Calculated properties

Q: What does r²SCAN give for ordered YGaGe0.5Si0.5 in #38?
A: The volume-specific absorption cross-section σ_abs/V of a small sphere in H₂O (400–700 nm) is 11 μm²/μm³ and the volume-specific absorption cross-section σ_abs/V of a small sphere in H₂O (700–1350 nm) is 4.1 μm²/μm³.

Task: estimate the r²SCAN result for the Y-Ir-In-Sn compound Y3Ir3In2Sn in #38.
Answer: formation energy per atom -0.84 eV atom⁻¹

Q: What does r2SCAN shifted to the HSE06 gap give for Ba2YAlO5 in P21/c?
A: The refractive index for 589 nm light polarised at an angle of 9° to the a-axis is 1.88, the RI at 589 nm (along b) is 1.89 and the refractive index at 589 nm for light polarized nearly perpendicular to the ab plane is 1.91.

Q: What does r2SCAN+U give for Mn7F18 (manganese fluoride) in #2?
A: The occupation n_3d per Mn atom is 4.9, the centroid of the occupied Mn 3d PDOS (E_VBM = 0) is -3.55 eV, the occupation n_2p per F atom is 5.7 and the centroid of the occupied F 2p PDOS (E_VBM = 0) is -4.77 eV.

Task: estimate the r²SCAN result for the Fe-Co-Ga compound FeCo6Ga in #187.
Answer: net spin moment 1.64 Bohr magnetons per atom

Task: estimate the r2SCAN+U+rVV10 shifted to the HSE06 gap result for V3IBr7 in #8.
Answer: refractive index for 589 nm light polarised at an angle of 26° to the a-axis 2.03, RI at 589 nm (along b) 2.10 and refractive index n for 589 nm light polarised at 26° to the c axis 2.27

Task: estimate the r²SCAN result for Ce2(CN2)N2 in #164.
Answer: formation energy relative to the convex hull 0.0 meV/atom, E_coh per atom 6.20 eV atom⁻¹ and volumetric mass density 5.47 g/cm^3

Task: estimate the r²SCAN result for the Sc-Pd-In compound Sc2Pd3In2 in #166.
Answer: formation energy per atom -0.79 eV atom⁻¹